Simulation summary

Calculations on 6H-carborundum in No. 186 (P63mc starting geometry) with PBE+D4 (remark: doubtful: it includes the strain energy of another functional's geometry) yield an energy per atom referenced to the P3m1 structure of 0.25 meV per atom.